According to DFT-r2SCAN, columbium (Nb) (Im-3m, #229) ((123)[-1-11] shear loading, all other σ<sub>ij</sub> = 0) (remark: the structure may change to another form before the highest stress) has a length of the most stretched Nb–Nb bond at 2.4% shear strain of 3.310 Å, a length of the most stretched Nb–Nb bond at 3.5% shear strain of 3.316 Å, a length of the most stretched Nb–Nb bond at 5.2% shear strain of 3.337 Å, a length of the most stretched Nb–Nb bond at 7% shear strain of 3.362 Å, a length of the most stretched Nb–Nb bond at 10.5% shear strain of 3.418 Å and a length of the most stretched Nb–Nb bond at 14% shear strain of 3.479 Å.